DFT results

crystal & symmetry & case & theory & remark & result \\
\hline
alpha-quartz SiO₂ & - & boron dopant on a silicon site adjacent to a hydrogen interstitial, spin-polarized, total moment 1 μB at charge state +1 and 0 μB at charge state 0 & DD-r²SCAN & one vibration describes it poorly; such values missed their lab check & Huang–Rhys factor in charge state +1, starting from the geometry of charge state 0 35; effective vibrational energy ħΩ of the charge +1 state along the +1/0 configuration coordinate 41 meV; Huang–Rhys factor in charge state 0, starting from the geometry of charge state +1 63; effective vibrational energy ħΩ of the charge 0 state along the +1/0 configuration coordinate 33 meV; emission FWHM at 0 K for electron capture in charge state +1 0.63 eV \\
monoclinic HfO₂ & P2₁/c & ruthenium dopant on a hafnium site, N↑ − N↓ equivalent to 1 μB at q = -3 and 0 μB at q = -4, higher-lying local minimum at q = -3 & HISS & one charge is never the lowest (negative U); a lower electronic state was found; one vibration describes it poorly; such values missed their lab check & Huang–Rhys factor in charge state -3, starting from the geometry of charge state -4 66; effective vibrational energy ħΩ of the charge -3 state along the -3/-4 configuration coordinate 25 meV; Huang–Rhys factor in charge state -4, starting from the geometry of charge state -3 73; effective vibrational energy ħΩ of the charge -4 state along the -3/-4 configuration coordinate 25 meV \\
InGaZnO₄ & P2/m & oxygen vacancy defect, ordered-cation cell, O site, neighbours 3 In + 1 Zn, d_avg = 2.12 Å, M = 1 μB (q = +1), M = 0 μB (q = 0), metastable at q = 0 & HSE06 & one charge is never the lowest (negative U); one vibration describes it poorly; such values missed their lab check & Huang–Rhys factor in charge state +1, starting from the geometry of charge state 0 55; effective vibrational energy ħΩ of the charge +1 state along the +1/0 configuration coordinate 18 meV; Huang–Rhys factor in charge state 0, starting from the geometry of charge state +1 38; effective vibrational energy ħΩ of the charge 0 state along the +1/0 configuration coordinate 18 meV; emission FWHM at 0 K for hole capture in charge state 0 0.42 eV \\
diamond cubic Si & - & cadmium interstitial, N↑ − N↓ equivalent to 1 μB at q = +1 and 0 μB at q = 0, higher-lying local minimum at q = +1 & r²SCAN & one charge is never the lowest (negative U); one vibration describes it poorly; one charge would lose its carrier to a band; from an extrapolated curve; such values missed their lab check & Huang–Rhys factor in charge state +1, starting from the geometry of charge state 0 22 \\
hexagonal GaN & - & titanium interstitial, spin-polarized, total moment 1 μB at charge state +3 and 2 μB at charge state +2 & r²SCAN & one vibration describes it poorly; from an extrapolated curve; such values missed their lab check & Huang–Rhys factor in charge state +2, starting from the geometry of charge state +3 41 \\
wurtzite AlN & P6₃mc & silicon dopant on a nitrogen site, N↑ − N↓ equivalent to 0 μB at q = +5 and 1 μB at q = +4, higher-lying local minimum at q = +4 & r²SCAN & the same atoms are lower as another defect; it has rearranged away from the named sites; one charge is never the lowest (negative U); an unsure charge correction; one vibration describes it poorly; such values missed their lab check & Huang–Rhys factor in charge state +5, starting from the geometry of charge state +4 43; effective vibrational energy ħΩ of the charge +5 state along the +5/+4 configuration coordinate 43 meV; Huang–Rhys factor in charge state +4, starting from the geometry of charge state +5 52; effective vibrational energy ħΩ of the charge +4 state along the +5/+4 configuration coordinate 25 meV \\
β-Si₃N₄ & - & phosphorus dopant on a nitrogen site, N site, CN = 3 (Si), d_avg = 1.74 Å, M = 1 μB (q = +1), 0 μB (q = 0), metastable at q = +1 & HISS & one charge is never the lowest (negative U); one vibration describes it poorly; such values missed their lab check & Huang–Rhys factor in charge state +1, starting from the geometry of charge state 0 38; effective vibrational energy ħΩ of the charge +1 state along the +1/0 configuration coordinate 26 meV; Huang–Rhys factor in charge state 0, starting from the geometry of charge state +1 36; effective vibrational energy ħΩ of the charge 0 state along the +1/0 configuration coordinate 25 meV; emission FWHM at 0 K for electron capture in charge state +1 0.47 eV \\
4H-SiC & - & carbon divacancy, hk configuration on C sites, total magnetic moment 1 μ_B for q = +3 and 0 μ_B for q = +2 & DD-r²SCAN & the pair isn't bound at some charges; one vibration describes it poorly; such values missed their lab check & Huang–Rhys factor in charge state +3, starting from the geometry of charge state +2 25; effective vibrational energy ħΩ of the charge +3 state along the +3/+2 configuration coordinate 23 meV; Huang–Rhys factor in charge state +2, starting from the geometry of charge state +3 14; effective vibrational energy ħΩ of the charge +2 state along the +3/+2 configuration coordinate 42 meV \\
α-Al₂O₃ & R3̄c & selenium dopant on an oxygen site, spin-polarized, total moment 0 μB at charge state +2 and 1 μB at charge state +1 & r²SCAN & one charge is never the lowest (negative U); a lower electronic state was found; one vibration describes it poorly; such values missed their lab check & Huang–Rhys factor in charge state +2, starting from the geometry of charge state +1 43; effective vibrational energy ħΩ of the charge +2 state along the +2/+1 configuration coordinate 34 meV; Huang–Rhys factor in charge state +1, starting from the geometry of charge state +2 89; effective vibrational energy ħΩ of the charge +1 state along the +2/+1 configuration coordinate 26 meV; emission FWHM at 0 K for electron capture in charge state +2 0.68 eV \\